Simulation summary

crystal  system  theory  remark  reverse Ea relative to isolated adsorbed products [eV]
the reaction CHC(C)O* → CCO* + CH* on Rh(211) precovered with 16.9 O per nm²  1.07 nm² cell  r2SCAN+rVV10//rev-vdW-DF2  the same calculation in rev-vdW-DF2 missed its lab check on clean surfaces' barriers; the surface itself rearranges; an adsorbed state may be short-lived; the layer rearranges into a lower form than its reference; the layer has a lower arrangement that the search missed; the energy of spin polarization is rev-vdW-DF2's; the layer rearranges into a higher form than its reference, and a lower one may exist; may include a further rebuilding of the surface; the layer is metastable; the slab's lower magnetic state isn't used  1.70
the reaction SiO* → O* + Si* on Mo(110) precovered with 16.9 Si per nm²  1.12 nm² cell  optB88-vdW//rev-vdW-DF2  the same calculation in rev-vdW-DF2 missed its lab check on clean surfaces' barriers; the surface itself rearranges; the layer rearranges into a higher form than its reference, and a lower one may exist; the barrier may be too high, as the path starts above the reactants' lowest state  0.78
reaction Ru(cyclo[CH2CHCHCHCHCH])* → Ru* + cyclo[CH2CHCHCHCHCH]* on Ru(0001) precovered with 9.8 O per nm²  lateral cell area: 1.02 nm²  r2SCAN+rVV10//rev-vdW-DF2  the same calculation in rev-vdW-DF2 missed its lab check on clean surfaces' barriers; the layer rearranges into a higher form than its reference, and a lower one may exist; an adsorbed state may be short-lived; the barrier may be too high, as the path starts above the reactants' lowest state; DFT didn't follow the whole path  2.03